DFT results

According to r²SCAN+D4, BiSF in R-3m has a ρ_calc of 6.56 g/cm3. According to r2SCAN, V2Be3Ge in P63/mmc (no spin) has a ρ_calc of 5.32 g/cm3, a cohesive energy per atom of 4.44 eV atom⁻¹ and a density of states at the Fermi level of 0.25 per eV per atom. At the r²SCAN+rVV10 level, TlInSb₂O₈ in Imm2 shows a ρ_calc of 7.63 g/cm3 and a cohesive energy per atom of 4.27 eV atom⁻¹. At the r²SCAN+rVV10 level, NaBaCl₃ in Cmcm shows a ρ_calc of 3.32 g/cm3, an E_compound − E_competing phases of 33 meV per atom and a cohesive energy per atom of 4.10 eV atom⁻¹. At the r²SCAN+U level, Sr3V2W2O12 in P4/mmm shows a ρ_calc of 6.56 g/cm3, an E_compound − E_competing phases of 71 meV per atom and a density of states at the Fermi level of 0.18 per eV per atom. At the r²SCAN+U level, CoU₆O₁₄ in R3 shows a ρ_calc of 10.46 g/cm3 and a density of states at the Fermi level of 0.22 per eV per atom. According to r2SCAN, PbV2O6 in Pnma has a ρ_calc of 5.89 g/cm3, an E_compound − E_competing phases of 10 meV per atom and a cohesive energy per atom of 5.54 eV atom⁻¹. Experimentally, it has a density of 5.88 g/cm³. According to r²SCAN+rVV10, Ba₂AgSb in Fm-3m has a ρ_calc of 5.94 g/cm3, an E_compound − E_competing phases of 48 meV per atom and a cohesive energy per atom of 3.47 eV atom⁻¹.